DFT results

* W (Im-3m), freestanding 0.67 nm thick membrane with (110) surface orientation, made, 3 atomic layers thick, top surface covered by an ordered nitrogen overlayer at 7 atoms nm⁻², T = 300 K, current ∥ [1-1-1]: PBEsol + non-self-consistent spin-orbit coupling on rescaled r2SCAN geometries (remark: not checked against measurements) ballistic electrical conductance per unit transverse length 7.55 G₀/nm, ballistic Landauer conductance per cross-sectional area G/A 0.874 ×10¹⁵ S/m², ballistic G/A as a fraction of the bulk value 1.01, bulk-normalized conductivity (CRTA, same τ as bulk) 0.613, ballistic conductance normalised by that of the bare film for the same transport direction 0.639
* polar orthorhombic (Pca21) ZrO2 with Gd on 12.5% of the cation sites and F on 6.25% of the anion sites, stress-free, one quasi-random Zr28Gd4O60F4 cell, single domain, axis 1 the long one and 3 along the polarization as counted from fluorite: r2SCAN+rVV10 (remark: not checked against measurements) piezoelectric strain constant d33 -2.5 pm/V, piezoelectric strain constant d31 -2.0 pm/V, piezoelectric strain constant d32 -2.4 pm/V, piezoelectric strain constant d15 -2.3 pm/V, piezoelectric strain constant d24 8.6 pm/V, thin-film piezoelectric coefficient d33,f along c, substrate-clamped -4.05 pm/V
* gas-phase dissociative electron attachment e⁻ + TiMe → Ti + CH3⁻: B2GP-PLYP-D3(BJ)//ωB97X-D3(BJ) (remark: not checked against measurements; a ground state's spin is unsure) thermochemical threshold at 0 K 2.04 eV
* pristine Ru(0001), surface Ru atom (bonded to H and 9 Ru, and to C of the adsorbate; level with the adsorbate-free surface's top heavy atom; one of 3 alike) beside reacted RuCp2 (split into C10H9Ru (on Ru) and H (on Ru)), adsorbate coverage of 0.99 per nm²: RPBE ΔSCF on r2SCAN+rVV10 geometries (remark: its lab check passed, but had no case like this; other products may be lower) Ru 3d5/2 BE (vs. E_F, one-point calibration to experiment) 279.80 eV, Ru 3d5/2 chemical shift referenced to the substrate's own Ru 3d5/2 line -0.19 eV
* OH- and NH-terminated β-Si₃N₄(0001) (6.0 OH/nm², 6.0 NH/nm²), reaction N-H* + Hf(NMe2)4 → N-Hf(NMe2)3* + HNMe2 (Hf(NMe2)4 = tetrakis(dimethylamido)hafnium) at a full inhibitor layer of bis(dimethylamino)dimethylsilane (bound by SiMe2(NMe2)2 + H* → SiC4H12N* + C2H7N; 2.0 per nm²), 1.50 nm² periodic slab, gas held at 10 Pa: transition-state theory on r2SCAN+rVV10 (remark: not checked against measurements; a surface atom is drawn up, over an unknown barrier; from a constrained structure, not a true saddle; other bonds change too; the slab has a lower form; with estimated vibrations) base-10 logarithm of the Arrhenius A factor for reaction from the adsorbed precursor state in s⁻¹ at 250 °C 12.4, lg(k/s⁻¹) for the reaction starting from the adsorbed state, 250 °C -35.0
* amorphous mixed oxide of indium, gallium and zinc in the atomic proportions 5:1:6, Zn atom (bonded to 5 O; to 4 O without the defect; 2.52 Å from the defect) at interstitial H (charge -1; as a hydroxyl; nearest metals Zn at 2.4 Å, Zn at 2.5 Å, In at 2.5 Å, Zn at 2.5 Å and In at 2.9 Å): r²SCAN (remark: not checked against measurements; a learned potential made the glass; metals trap two of the electrons, and in HSE06 such forms are almost never as stable as charge +1; includes a lasting rearrangement of the glass; without the cell's charged background, about 0.2 eV higher per unit of positive charge; with the core hole its sign may differ) initial-state Zn 1s core-level shift (CLS) from the mean Zn binding energy in the defect-free film 0.13 eV, initial-state Zn 1s core-level binding energy shift relative to the same atom in the defect-free structure 0.36 eV
* elementary step CH₂NH* + * → CHNH* + H* on TaSi₂(10-12) with Si termination: harmonic transition-state theory on RPBE//rev-vdW-DF2 lg(k_rev/s⁻¹) at 300 °C, site-normalised, unit coverages 7.2, log10 of the reactive uptake coefficient per gas-surface collision at T = 300 °C -2.1
* antiparallel WS₂-on-MoS₂ heterobilayer with AbA CbC stacking, bottom-up stacking notation, uppercase anions, strained into a commensurate 1×1 cell: r2SCAN+rVV10 (remark: not checked against measurements) VBM at Γ relative to the vacuum level above -5.623 eV, layer-projected weight of the valence band maximum (VBM) on layer 1 from the bottom 39 %, layer-projected weight of the valence band maximum (VBM) on layer 2 from the bottom 61 %, vacuum-aligned CBM at K (top-side vacuum reference) -4.362 eV, layer-projected weight of the conduction band minimum (CBM) on layer 1 from the bottom 100 %, layer-projected weight of the conduction band minimum (CBM) on layer 2 from the bottom 0.00 %
* monoclinic (P21/c) ZrO2 with Ba on 3.12% of the cation sites and compensating vacancies on 1.56% of the O sites, clamped to the polar phase's (111) plane at +3% biaxial strain, in its own lowest orientation, one quasi-random Zr31BaO63 cell: LDA (remark: not checked against measurements) total energy relative to the ferroelectric orthorhombic (Pca2_1) film -42.5 meV per formula unit
* F + Ba system (two neutral atoms in free space), lowest state found, E(AB) − E(A) − E(B): scalar-relativistic Hartree-Fock (remark: not checked against measurements) interaction potential at an internuclear distance of 0.2 Å 8957.9 eV, interaction potential at an internuclear distance of 0.25 Å 5516.5 eV, interaction potential at an internuclear distance of 0.3 Å 3657.1 eV, interaction potential at an internuclear distance of 0.35 Å 2550.0 eV, interaction potential at an internuclear distance of 0.4 Å 1816.1 eV, interaction potential at an internuclear distance of 0.45 Å 1312.2 eV
* amorphous mixed oxide of indium, gallium and zinc in the atomic proportions 2:1:1, Ga atom (bonded to 5 O; to 4 O without the defect; 3.59 Å from the defect) at an O vacancy holding one H (charge -1; as H on metal; the missing O was bonded to 2 In and 2 Zn; nearest metals Zn at 1.5 Å, Zn at 2.1 Å, In at 2.5 Å, In at 2.5 Å and In at 2.9 Å): r²SCAN (remark: such values missed their lab check; a learned potential made the glass; it may ionize in a larger cell; metals trap two of the electrons, and in HSE06 such forms are almost never as stable as charge +1; includes a lasting rearrangement of the glass) C_Q (e²qQ/h) of ⁷¹Ga 20.3 MHz, asymmetry η_Q of the quadrupole coupling tensor 0.60
* clean NiSi(010) surface (indexed in Pnma with b as the shortest axis), C atom (bonded to H and 2 O, and to Si of the surface) of intact adsorbed HCOOH, adsorbate coverage of 0.89 per nm²: r2SCAN ΔSCF on r2SCAN+rVV10 geometries (remark: its lab check passed, but had no case like this; the thin slab distorts; the surface is metastable, as it has a lower form) C 1s BE (vs. E_F, one-point calibration to experiment) 286.76 eV
* polar orthorhombic (Pca21) ZrO2 with Gd on 3.12% of the cation sites, Sc on 3.12% of the cation sites and compensating vacancies on 1.56% of the O sites, stress-free, one quasi-random Zr30GdScO63 cell, uniform polarization reversal with the polar and spacer layers swapping roles: r2SCAN+rVV10 mean anion–cation relative displacement 0.536 Å, path-averaged Z* per anion -1.97 e
* binding of C₄H₅NO₄²⁻ to [Al(H₂O)₆]³⁺ in water to give [Al(C₄H₅NO₄)(H₂O)₃]⁺ and 3 H₂O, ligand, in any protonation state: iminodiacetate: r2SCAN-D4/SMD//B3LYP-D4 with no outer waters (remark: the same calculation in ωB97M-V/SMD missed its lab check; the method's mean absolute error on like measurements is 8.8 log units) decadic logarithm of the complexation constant at 25 °C 29.2
* bare TiN(100), reaction MoOCl4 → MoOCl3* + Cl* at a full inhibitor layer of butanethiol (bound by BuSH → C4H9S* + ½ H2; 5.6 per nm²), 1.78 nm² cell: r2SCAN+rVV10 (remark: not checked against measurements; from a constrained structure, not a true saddle; its electronic state is in doubt; the adsorbed precursor is ionized, so this holds only at about one per cell; the inhibitors move aside, over an unknown barrier; the reference layer relaxed to a lower form) activation barrier from the adsorbed state 2.36 eV
* W_Ga-H complex near the a-HfO₂/a-InGa₃Zn₂O₈ interface, 1.5 Å from interface 1 on the amorphous InGa₃Zn₂O₈ side: HISS (remark: one site in one model; the glass itself may hold the carrier; includes a wider rearrangement of the stack; the same calculation in HSE06 missed its lab check) (+4/+3) charge transition level above the VBM of amorphous InGa₃Zn₂O₈ 3.61 eV